[PBEsol+D3(BJ)] Ga2Pb [No. 164]: density of states within about 0.2 eV of the Fermi level = 0.378 states/eV per atom, mean Fermi velocity = 13.51 10⁵ m/s
[DFT-PBE] ZrTaGe2 [No. 25], at 10 GPa: density of states within about 0.2 eV of the Fermi level = 0.446 states/eV per atom
[DFT (r2SCAN)] TaTe2, sheet, +4.5% biaxial strain in its plane: density of states within about 0.2 eV of the Fermi level = 0.925 states/eV per atom, energy relative to the unstrained cell = 48.86 meV/atom, mean in-plane stress, positive in tension = 4.025 N/m
[rSCAN] GeNb3C3Sn [No. 25], on the lattice of GePb3C3Sn: density of states within about 0.2 eV of the Fermi level = 0.461 states/eV per atom
[DFT-PBE] ordered W0.5Mo0.5N [No. 25], -3.6% uniaxial strain along [001]: density of states within about 0.2 eV of the Fermi level = 0.503 states/eV per atom, mean Fermi velocity = 5.630 10⁵ m/s
[rSCAN] GeSi3C3Sn [No. 6], -2.4% biaxial strain in the (010) plane: density of states within about 0.2 eV of the Fermi level = 0.029 states/eV per atom
[DFT (LDA)] Sc3SbTe6 [No. 160]: density of states within about 0.2 eV of the Fermi level = 0.110 states/eV per atom
[DFT-PBE] MnFePd6 [No. 225], +3% biaxial strain in the (001) plane, other dimensions held: density of states within about 0.2 eV of the Fermi level = 0.783 states/eV per atom, largest spin moment on one atom = 3.837 μB
[DFT (r2SCAN)] MnFe4Pt2Ni3 [No. 99]: density of states within about 0.2 eV of the Fermi level = 0.690 states/eV per atom, spin polarisation near the Fermi level = -56.90 %, largest spin moment on one atom = 3.772 μB
[rev-vdW-DF2] InGa3N3Sb [No. 156], +1% biaxial strain in the (0001) plane: density of states within about 0.2 eV of the Fermi level = 0.151 states/eV per atom, energy relative to the unstrained cell = 2.642 meV/atom, mean in-plane stress, positive in tension = 2.755 GPa
[DFT (LDA)] Co2NiSi6 [No. 164]: density of states within about 0.2 eV of the Fermi level = 0.214 states/eV per atom
[DFT (r2SCAN)] TiPt2PdSi4 [No. 6], -1.5% biaxial strain in the (001) plane: density of states within about 0.2 eV of the Fermi level = 0.509 states/eV per atom, energy relative to the unstrained cell = 5.639 meV/atom, mean in-plane stress, positive in tension = -3.990 GPa
[DFT-PBE] NiCu [No. 187] (remark: doubtful): density of states within about 0.2 eV of the Fermi level = 0.817 states/eV per atom, largest spin moment on one atom = 0.001 μB, spin polarisation near the Fermi level = -27.89 %
[DFT-PBEsol] AlB2N2P [No. 8]: density of states within about 0.2 eV of the Fermi level = 0.102 states/eV per atom
[DFT-PBE] Fe2SeTe, sheet (remark: doubtful): density of states within about 0.2 eV of the Fermi level = 0.405 states/eV per atom, spin polarisation near the Fermi level = -30.11 %
[DFT (LDA)] YCu [No. 221], at 2 GPa: density of states within about 0.2 eV of the Fermi level = 0.574 states/eV per atom, mean Fermi velocity = 5.938 10⁵ m/s